Simulation summary

We ran r2SCAN+rVV10 on La₄AuAsSe₂ (P2/m) and found that its plasma frequency is 2.16 eV, its Fermi-surface rms average of vF is 2.80 ×10⁵ m/s, its electrical resistivity times electron MFP is 31.8 ×10⁻¹⁶ Ω m², its plasma frequency along the direction where it is lowest is 1.77 eV, its largest principal plasma frequency is 2.44 eV and its product of resistivity and electron mean free path along the most favourable axis is 25.3 ×10⁻¹⁶ Ω m².
When Sr3PdAl3Si2 (P-62m) is calculated with r²SCAN, the E_form is -0.47 eV per atom.
When Rb₃La₂PrTe₆ (C2/m) is calculated with r2SCAN+rVV10 (remark: 4f levels left out), the calculated electronic band gap is 1.81 eV.
We ran r2SCAN+rVV10 on CoSc₆Te₅ (C2/m) and found that its distance between the nearest cobalt and scandium atoms is 2.44 Å and its distance between the nearest scandium and tellurium atoms is 2.94 Å.
We ran r2SCAN + SOC on MgIrF₆ (R3̄) and found that its magnetic anisotropy energy density is -25.4 MJ/m³, its anisotropy energy E_ani is -16 meV per magnetic atom and its spin magnetisation is 0.12 T.
When Sr₂ZnP₂ (Cmc2₁) is calculated with GW (G₀W₀@r2SCAN), the calculated electronic band gap is 1.72 eV.
When Pt₉ZnIn₂ (P4/mmm) is calculated with r²SCAN, the ⟨q_Bader⟩(Pt) is -0.35 e, the ⟨q_Bader⟩(Zn) is 0.81 e and the ⟨q_Bader⟩(In) is 1.15 e.
When RbH₂PO₃ (P2₁/c) is calculated with r²SCAN, the E_form is -1.75 eV per atom.
When Ba₃Ga₂NbO₉ (P3̄m1) is calculated with r²SCAN, the E_form is -2.67 eV per atom.
When SrTiSi₂O₇ (Cmcm) is calculated with r²SCAN, the B/G is 2.08, the vl is 6.84 km s⁻¹, the shear wave velocity is 3.70 km s⁻¹, the mean sound velocity vm is 4.13 km s⁻¹, the Debye temperature TD is 530 K and the κ_min is 1.5 W/m-K.
We ran r2SCAN+U shifted to the HSE06 gap on Na₆CoF₈ (Fm3̄m) and found that its lowest photon energy with direct absorption coefficient α_dir ≥ 10 μm⁻¹ is 8.23 eV, its direct-transition absorption coefficient α(589 nm) is 0.00 per μm and its ideal solar cell efficiency for a 0.5 μm thick absorber with direct absorption only is 0.0 %.
We ran r²SCAN on TiAu₄ (Immm) and found that its net magnetization is 0.11 T and its spin polarization P at the Fermi energy is 34 %.
When Li₇NbN₄ (P4₂/nmc) is calculated with r²SCAN, the mh (∥ ab) is 1.2 m0 and the hole effective mass along c is 3.8 m0.
We ran r²SCAN on Mn₂S₃ (P3̄1c) and found that its density of states at the Fermi level is 0.41 per eV per atom.
We ran r2SCAN+rVV10 on C₁₀H₂₀I₂Si₂ (P1̄) and found that its E_form is -0.12 eV per atom.
When SrWN₃ (P1) is calculated with r²SCAN, the shear modulus G is 60.3 GPa, the Young's modulus of elasticity is 154 GPa, the ν is 0.28, the theoretical density is 7.25 g/cm³, the bulk modulus of elasticity is 103 GPa and the AU is 1.1.